r²SCAN run on GaN:Ge (P63mc, [Ge] = 1.2×10²¹ cm⁻³, 2.78% of Ga sites), neutral dopants on a regular lattice, r2SCAN cell of the dopant-free crystal, SOC off (remark: not checked against measurements) finished: dopant scattering potential for electrons (rms matrix element times cell volume, between states 0.61 Å⁻¹ apart and 1.21 eV from the band edge) = 70 eV Å³
ωB97X-D3(BJ) run on the reactant complex of the gas-phase ligand exchange MoO2Br2 + Zn(C2H5)2 → MoO2(C2H5)Br + Zn(C2H5)Br, singlet finished: entropy at 298 K and 1 bar relative to the separated reactants = -171.9 J/(mol K), total Hirshfeld charge on the first reactant's atoms = 0.08 e
PBE0-D3(BJ) run on gas-phase reaction HfCp2(OtBu)2 → HfCp2(OtBu) + OtBu finished: Hf-O distance to the leaving ligand in the reactant = 1.927 Å, total Wiberg-Mayer bond order to the leaving ligand = 0.98, relaxed force constant of the bond that breaks = 338 N/m, Bader charge on the leaving ligand in the reactant = -0.66 e, electronic dissociation energy to unrelaxed fragments = 469 kJ/mol
PBEsol run on wurtzite AlN with In on 8.33% of the cation sites, (0001) film at 0% biaxial strain, one quasi-random Al44In4N48 cell (remark: the same calculation in HSE06 missed its lab check) finished: theoretical band gap (counting any defect levels) = 3.36 eV
rev-vdW-DF2 run on surface reaction CH2CHCHC* → CHCHCHC* + H* on the Al-terminated γ-TiAl(110) surface finished: C-H distance in the transition state (breaking bond) = 1.60 Å, magnitude of the transition state's imaginary frequency (rigid slab) = 748 cm-1, net Bader charge on the adsorbate in the transition state = -3.18 e, zero-point correction to the forward barrier = -0.16 eV
r²SCAN run on amorphous InGaO_x (In/Ga = 3/1), Ga atom (bonded to 4 O; to 5 O without the defect; 2.16 Å from the defect) at an O vacancy (charge +2; the missing O was bonded to 4 In and 1 Ga; nearest metals Ga at 2.2 Å, In at 2.2 Å, In at 2.4 Å, In at 2.5 Å and In at 2.6 Å) (remark: such values missed their lab check; a learned potential made the glass; includes a lasting rearrangement of the glass) finished: quadrupole coupling C_Q of ⁷¹Ga = 25.5 MHz, field-gradient asymmetry η = 0.12
r²SCAN+rVV10 run on AlN (wurtzite), Ga content 8.33% and Gd content 8.33% of cation sites, zero stress, single Al40Ga4Gd4N48 SQS, monodomain state finished: clamped-ion piezoelectric constant e33 = -0.53 C/m², internal-strain part of the piezoelectric constant e33 = 2.01 C/m², clamped-ion elastic constant C33 = 438 GPa
transition-state theory on r²SCAN+rVV10 run on bare (110) face of tungsten, reaction [CHO2]* + Hf(NMe2)4 → NMe2* + [CHO2]Hf(NMe2)3* (Hf(NMe2)4 = tetrakis(dimethylamido)hafnium) at a full inhibitor layer of HCOOH (bound by HCOOH → CHO2* + ½ H2; 7.4 per nm²), less one molecule per cell,, surface cell area 1.48 nm², p = 10 Pa (remark: not checked against measurements; an unconfirmed saddle; the product can fall back, so it assumes a further step that takes 1 s; with estimated vibrations) finished: log10 of the net rate per site in s⁻¹, ignoring competing reactions (150 °C) = -16.9, log10 of the net rate per site in s⁻¹, ignoring competing reactions (250 °C) = -15.1, log10 of the net rate per site in s⁻¹, ignoring competing reactions (350 °C) = -15.3
HSE06-D3(BJ)//r²SCAN+rVV10 with a ωB97M-V cluster correction run on otherwise H-passivated Si(110) surface, reaction GeH3SiH3(g) → GeH3* + SiH3* (dissociative adsorption) at two bonded surface atoms (bare Si and bare Si), lateral cell size 1.25 nm² (remark: r2SCAN+rVV10 missed its lab check on barriers; a lower path may exist) finished: activation barrier (from the adsorbed state) = 0.94 eV, transition-state energy (relative to the separated reactants) = 0.32 eV, reverse barrier = 2.99 eV, overall barrier (largest rise from any state to a later one) = 0.94 eV
transition-state theory on HSE06-D3(BJ)//r²SCAN+rVV10 with a ωB97M-V cluster correction run on (0001)-oriented β-Si3N4 covered by NH2 and NH species at respective areal densities of 6.0 and 6.0 per nm², etch step (*N)2(*NH)TiF + HF(g) + H2O(g) → (*N)2TiF2···*NH2 + H2O(g) (HF adding across the Ti-N back bond (to *NH), with H2O as the proton's relay; Ti in place of the reacting Si atom), 1.50 nm² slab model (remark: r2SCAN+rVV10 missed its lab check on barriers; a lower path may exist) finished: log10 of the rate constant of crossing the barrier in s⁻¹ (from the adsorbed state, 25 °C) = -1.5, log10 of the rate constant of crossing the barrier in s⁻¹ (from the adsorbed state, 250 °C) = 4.4, log10 of the rate constant of crossing the barrier in s⁻¹ (from the adsorbed state, 600 °C) = 7.6
optB88-vdW//rev-vdW-DF2 run on adsorbed atomic H on Al/Ni-terminated, (110)-oriented NiAl predosed with Cl to a coverage of 8.5 × 10¹⁴ atoms/cm², lateral cell area: 0.94 nm² (remark: the same calculation in rev-vdW-DF2 missed its lab check on clean surfaces) finished: formation energy (against H2(g)) = 0.26 eV, change in adsorption energy from the clean surface (positive if weaker) = 0.51 eV
scalar-relativistic ωB97M-V run on isolated neutral Si–Pd atom pair, lowest electronic state found, unrestricted calculation (remark: unlike r2SCAN's) finished: net number of unpaired spins (0.5 Å apart) = 0.00, net number of unpaired spins (0.7 Å apart) = 0.00
r²SCAN+rVV10 run on complex of Nb_Mo and a nearby H adatom in unsupported monolayer 2H-MoTe2 (remark: the same atoms are lower as another defect; such values missed their lab check) finished: transition level above valence band (0/-1) = 1.45 eV, transition level below conduction band (0/-1) = -0.28 eV, transition level relative to the vacuum level (0/-1) = -3.63 eV
harmonic transition-state theory on optB88-vdW//rev-vdW-DF2 run on reaction Mo((CH3)3CNH)((CH3)3CN)(NH2)* → Mo((CH3)3CN)(NH2)* + (CH3)3CNH* on Mo/N-terminated β-Mo2N(001) (remark: the same calculation in rev-vdW-DF2 missed its lab check on barriers; the program warned about an electronic state) finished: log10 of the forward rate constant in s⁻¹ (200 °C) = 7.8, log10 of the forward rate constant in s⁻¹ (300 °C) = 8.8, log10 of the forward rate constant in s⁻¹ (400 °C) = 9.6, log10 of the backward rate constant in s⁻¹ (300 °C, per site at unit coverages) = 7.5
r²SCAN-D4//ωB97X-D3(BJ) run on gas-phase atomization of NiI to Ni + I (remark: not checked against measurements; includes a large, rough spin-orbit shift; an electronic state is unsure) finished: bond dissociation energy at 0 K = 2.81 eV
DD-RSH-CAM run on zinc-blende gallium arsenide (F-43m), Hf_Ga defect (remark: this method missed its lab check) finished: highest stable charge = 1 e, lowest stable charge = 0.00 e
rev-vdW-DF2 run on CsCl-type AlSc (remark: not checked against measurements) finished: harmonic free energy of formation at 200 °C = -0.456 eV/atom, harmonic free energy of formation at 300 °C = -0.452 eV/atom, harmonic free energy of formation at 400 °C = -0.449 eV/atom
PBE0-D3(BJ) run on the gas-phase reaction GaMe2Et → GaHMe2 + C2H4 (remark: not checked against measurements) finished: reaction enthalpy at 298 K = 124.3 kJ/mol, reaction entropy at 298 K and 1 bar = 139 J/(mol K)
ωB97M(2)//PBE0-D3(BJ) run on the gas-phase reaction CH3Cl → CH2Cl + H finished: bond dissociation enthalpy at 298 K = 416.4 kJ/mol
ωB97X-D3(BJ) run on intermediate of the gas-phase ligand exchange MoF6 + Al(N(CH3)2)3 → Mo(N(CH3)2)F5 + Al(N(CH3)2)2F, S = 0, new bonds formed and old bonds not yet broken finished: Al-F distance (bond that the reaction forms) = 1.77 Å, Al-F Mayer bond order (bond that the reaction forms) = 0.64
r²SCAN run on zinc-blende cadmium sulfide, Ru_i defect (remark: the spin is unsure; a lower state may be missing) finished: unpaired electrons (charge +3) = 5, unpaired electrons (charge +2) = 4, unpaired electrons (charge +1) = 3, unpaired electrons (charge 0) = 2, local moment on the Ru atom (charge +3, in its PAW sphere) = 3.12 μB, local moment on the Ru atom (charge +2, in its PAW sphere) = 2.77 μB
HSE06 (relaxed in HSE06) run on V_O filled by two H in amorphous In-Ga-Zn-O, In:Ga:Zn = 3:1:1, average over sites (remark: a learned potential made the glass; not checked against measurements; a larger cell would probably lower r2SCAN's barrier at most sites) finished: lowest single-hop barrier (charge 0, from two H on metals to H2) = 1.18 eV
r²SCAN run on amorphous 4:1:1 indium-gallium-zinc oxide, O atom (bonded to 1 In and 2 Ga; 3.94 Å from the defect) at an O vacancy (charge +2; the missing O was bonded to 2 In and 2 Zn; nearest metals In at 2.0 Å, Zn at 2.4 Å, In at 2.7 Å, Zn at 2.8 Å and In at 3.4 Å) (remark: not checked against measurements; a learned potential made the glass; includes a lasting rearrangement of the glass; without the cell's charged background, about 0.2 eV higher per unit of positive charge; with the core hole its sign may differ) finished: initial-state O 1s binding-energy shift (relative to its element's mean in the defect-free film) = -0.24 eV, initial-state O 1s binding-energy shift (relative to the same atom without the defect) = -0.13 eV
ωB97M-V/SMD//B3LYP-D4 run on the aqueous cleavage of the Si-N bond of SiF-NH at a corner of the cage Si4(NH)6, whose other corners bear H (a cluster model of silicon nitride) by water (helped by H3PO4), 3 further explicit waters, etchant at 1 mol/L, associative path (remark: this method missed its lab check; the change with temperature is unreliable; ωB97M-V's Si-N barriers are far below those from measured etch rates) finished: Gibbs energy barrier at 80 °C (largest rise from the reactants or any minimum reached first) = 32.9 kJ/mol, log10 of the Eyring rate per bond in s⁻¹ (80 °C, 1 mol/L of etchant) = 8.0, Gibbs energy barrier at 160 °C (largest rise from the reactants or any minimum reached first) = 47.3 kJ/mol, log10 of the Eyring rate per bond in s⁻¹ (160 °C, 1 mol/L of etchant) = 7.2
r²SCAN+rVV10 run on otherwise H-covered Si(001)-2×1 with rebonded SB steps, reaction SiH2Cl2(g) → SiH2Cl* + Cl* (dissociative adsorption) at two neighbouring rebonded atoms at a step's foot (bare Ge and bare Ge), 4.73 nm² cell (remark: this method missed its lab check on barriers) finished: activation barrier (from the adsorbed state) = 0.16 eV, transition-state energy (relative to the separated reactants) = -0.26 eV, reverse barrier = 1.61 eV
PBEsol on HSE06 geometries run on monoclinic hafnium oxide (P2_1/c), N_O–N_O, q = +3, S = 1/2, 3-fold and 3-fold coordinated O sites with mean Hf–O distances of 2.08 and 2.08 Å, approximate C1 symmetry finished: net spin on all the Hf atoms = 0.12 electrons, net spin on all the N atoms = 0.73 electrons, net spin on all the O atoms = 0.14 electrons
HSE06-D3(BJ)//r²SCAN+rVV10 with a ωB97M-V cluster correction run on a-SiO2 surface at a coverage of 4.1 Si-CH3 nm⁻², etch step (*O)2Si(CH3)2 + HF(g) + NH3(g) → (*O)2SiF(CH3) + CH4(g) + NH3(g) (HF replacing CH3, with NH3 as the proton's relay), site: Si, initial bonds: O 1.64 Å, O 1.65 Å, C 1.84 Å, C 1.85 Å, bond broken: 1.84 Å, cell area: 1.45 nm² (remark: r2SCAN+rVV10 missed its lab check on barriers; a higher saddle may lie on the way; may include the release of crowding strain; one patch of a glass that a learned potential made; one site of one small amorphous model) finished: activation barrier (from the adsorbed state) = 1.55 eV, transition-state energy (relative to the separated reactants) = 0.53 eV, reverse barrier (from the adsorbed products) = 2.86 eV
r²SCAN+rVV10 run on one Co atom on a free-standing trigonal-prismatic (1H) MoTe2 monolayer lacking one Te atom in the upper face and the Te atom directly beneath it, activated state for permeation through the membrane finished: distance from the sheet's mid-plane = 0.96 Å, Bader charge of Co = -0.26 e, Hirshfeld moment of Co = 1.62 μB, net spin moment = 1 μB, shortest Co-Mo distance = 2.32 Å, deformation energy of the sheet = 1.77 eV
r²SCAN run on amorphous Ga-Zn oxide (Ga:Zn = 5:1), O atom (bonded to 2 Ga and 1 Zn; 2.79 Å from the defect) at interstitial H (charge +1; as a hydroxyl; nearest metals Ga at 2.5 Å, Zn at 2.6 Å, Ga at 2.8 Å, Ga at 3.4 Å and Zn at 3.5 Å) (remark: not checked against measurements; a learned potential made the glass; includes a lasting rearrangement of the glass; without the cell's charged background, about 0.2 eV higher per unit of positive charge; with the core hole its sign may differ) finished: initial-state O 1s binding-energy shift (relative to its element's mean in the defect-free film) = 0.20 eV, initial-state O 1s binding-energy shift (relative to the same atom without the defect) = 0.27 eV
r²SCAN+rVV10 run on polar orthorhombic (Pca21) HfO2 with La on 12.5% of the cation sites and compensating vacancies on 3.12% of the O sites, (001) film at 0% biaxial strain, one quasi-random Hf28La4O62 cell finished: density = 9.844 g/cm³, effective polar phonon frequency = 275 cm-1
transition-state theory on HSE06-D3(BJ)//r²SCAN+rVV10 (no better than guessing on published processes) run on Si(110), with one H on each top Si atom versus amorphous SiO2 with 4.1 OH per nm², initial uptake of methylsilane with no inhibitor, precursor partial pressure 10 Pa (remark: r2SCAN+rVV10 missed its lab check on sticking probabilities; first steps on ideal surfaces, not a film's selectivity; one patch of a glass that a learned potential made; the slab has a lower form; this approach missed its lab check on selectivity; uptake on H-terminated Si(110) may be too low) finished: log10 of the uptake rate on H-terminated Si(110) over that on SiO2 (400 °C) = -7.6, log10 of the uptake rate on H-terminated Si(110) over that on SiO2 (500 °C) = -6.4, log10 of the uptake rate on H-terminated Si(110) over that on SiO2 (600 °C) = -5.5
optB88-vdW//r²SCAN+rVV10 run on bare (0001) face of ruthenium, reaction [C8H10N]* + HfCp(NMe2)3 → NMe2* + [C8H10N]Hf(C5H5)(NMe2)2* (HfCp(NMe2)3 = (cyclopentadienyl)tris(dimethylamido)hafnium) at a full inhibitor layer of N,N-dimethylaniline (bound by PhNMe2 → C8H10N* + ½ H2; 1.9 per nm²), slab cell with a surface area of 1.57 nm² (remark: not checked against measurements; from a constrained structure, not a true saddle) finished: transition-state energy (relative to the separated reactants) = 4.49 eV, activation barrier (from the adsorbed state) = 5.44 eV